formula & system & theory & remark & result \\
\hline
polar orthorhombic (Pca21) ZrO2 with Al on 6.25% of the cation sites and Ta on 6.25% of the cation sites & (001) film at 0% biaxial strain, one quasi-random Zr28Al2Ta2O64 cell & GGA-PBEsol & not checked against measurements & average clamped static dielectric constant 26.9; out-of-plane static dielectric constant at fixed strain 29.7; tr(ε$_{∞}$)/3 5.46; ε$_{a}$ at fixed strain (static, long axis) 21.8; static relative permittivity ε$_{r}$ along the b axis at constant strain 29.3; ε$_{33}$^S (static, polar axis c) 29.7 \\
substitutional Cl on W sites at the (112)[1-10] symmetric tilt grain boundary of C11b-WSi$_{2}$ & 0.82 nm² per solute atom & RPBE & not checked against measurements & free-surface minus interface segregation energy per solute atom (Rice-Wang, negative = embrittling), with the most stable site on either fracture surface -4.42 eV \\
one O2 molecule on free-standing monolayer 1H-MoS2 with one S vacancy in the upper face & - & rev-vdW-DF2 on r2SCAN+rVV10 geometries & r2SCAN+rVV10 missed its lab check on the few such cases measured; the molecule can also react with the sheet & adsorption energy (in its physisorption well on the upper side, negative if bound) -0.152 eV \\
gas-phase dissociation MoCl3(OiPr)⁺ → MoCl2(OiPr)⁺ + Cl & - & ωB97M-V//ωB97X-D3(BJ) & not checked against measurements & D(0 K) 3.20 eV \\
isolated neutral Ni–Au atom pair & lowest electronic state found, head-on collision, vs. center-of-mass energy & scalar-relativistic LDA & not checked against measurements & distance of closest approach at 1 eV 1.751 angstrom; distance of closest approach at 3 eV 1.684 angstrom; distance of closest approach at 10 eV 1.541 angstrom; distance of closest approach at 30 eV 1.348 angstrom; distance of closest approach at 100 eV 1.101 angstrom; distance of closest approach at 300 eV 0.875 angstrom \\
α-cristobalite SiO$_{2}$ cut along the (101) plane and hydroxylated to 4.9 Q³ Si–OH groups per nm² & etch step (*O)SiF3 + HCl(g) → *OH + SiClF3(g) (HCl breaking the last Si-O back bond), A$_{cell}$ = 1.63 nm² & transition-state theory on RPBE//r2SCAN+rVV10 & r2SCAN+rVV10 missed its lab check on barriers & log base 10 of the number of barrier crossings per second per open site from the gas at 25 °C and 1 Torr -20.4; log base 10 of the number of barrier crossings per second per open site from the gas at 250 °C and 1 Torr -10.8; log base 10 of the number of barrier crossings per second per open site from the gas at 600 °C and 1 Torr -5.6 \\
isolated neutral Pt–Pt atom pair & lowest-energy electronic solution found, vs. two non-interacting atoms & scalar-relativistic r2SCAN & not checked against measurements; lacks spin-orbit coupling, which matters here & interaction energy at a separation of 2 Å -2.037 eV; interaction energy at a separation of 2.2 Å -3.540 eV \\
GaN(0001), with three F for every four top Ga atoms & reaction Ga(CH3)* + F* + Al(CH3)3(g) → Ga(CH3)2* + AlF(CH3)2(g) at a top Ga atom (originally bonded to 3 N and 3 F), 1.40 nm² slab cell & r2SCAN+rVV10 & not checked against measurements; a state may be metastable; the polar slab has an unscreened field & reaction energy of the ligand uptake step 1.34 eV \\